Calculated properties

Calculations on W on Si's site at the threading edge (a-type) dislocation in SiC in P63mc (4H polytype, Burgers vector 1/3⟨11-20⟩, line along [0001], glide plane (1-100), lowest core structure found, one defect per 10.1 Å of line) with r2SCAN yield a distance from W to its nearest atom (at the core, charge 0) of 1.86 Å, a Löwdin charge of W (at the core, charge 0) of 1.07 e, a distance of its best site from the core's centre (charge 0) of 0.8 Å and an excess Voronoi volume of its best site in the clean core (charge 0) of 36.3 %.